Calculated properties

compound & symmetry & case & theory & result & lab value \\
\hline
RhCoGe$_2$ & Pmn2$_1$ & - & r2SCAN & net moment 0.00 μB/atom & - \\
Au$_4$NbTa$_2$ & I4/mmm & - & r2SCAN & net moment 0.00 μB/atom & - \\
(010) ZnCuLiTe$_2$ surface & Cm & - & r2SCAN & surface energy 0.32 J/m2 & - \\
(102) ordered Ta$_{0.5}$Nb$_{0.5}$ surface & P4$_2$/mmc & - & r2SCAN & surface energy 2.38 J/m2 & - \\
(101) Mg$_4$Ba$_3$Si$_4$ surface & Immm & - & r2SCAN & surface energy 0.79 J/m2 & - \\
zircon-type ZrSiO$_4$ & - & - & HSE06 & calculated least direct gap 6.73 eV; calculated band gap with spin-orbit coupling 6.45 eV & band gap = 6.5 eV (body-centred tetragonal, approximate) \\
Sr2Ca2Ru2O9 & P321 & - & HSE06 & calculated band gap 2.76 eV & - \\
Zn$_{17}$YCa & R3m & - & r2SCAN & net moment 0.00 μB/atom & - \\
V$_7$Ti$_{16}$CuO$_{40}$ & P$\bar{1}$ & - & r2SCAN+U & volume 10.7 Å³/atom & - \\
Ga3Si4S3 & P3m1 & (0001) surface & r2SCAN+rVV10 & surface energy 0.13 J/m2 & - \\
Cu$_2$Bi$_2$Pb$_2$O$_4$TeSe & P4mm & - & the single-layer tool (HSE06, on r2SCAN+rVV10's structure) & band gap of a free layer in HSE06 0.53 eV & - \\
ZnAu$_5$ & C2/m & - & r2SCAN & energy of formation -0.08 eV/atom & - \\
Zn2TiO4 & P4122 & - & HSE06 & energy of formation -2.25 eV/atom & formation enthalpy = -1649.8 kJ/mol (tetragonal, 298 K) \\
ilmenite-type TiZnO$_3$ & R$\bar{3}$ & - & r2SCAN+U & energy of formation -2.67 eV/atom & formation enthalpy = -309.1 kcal/mol, or -2.681 eV/atom (298 K) \\
Al$_3$SbBr$_6$ & P6$_3$ & - & r2SCAN+rVV10 & shear modulus 5 GPa; Young's modulus 14 GPa & - \\
CrMg$_2$N$_3$ & P$\bar{1}$ & - & r2SCAN & net moment 0.17 μB/atom & - \\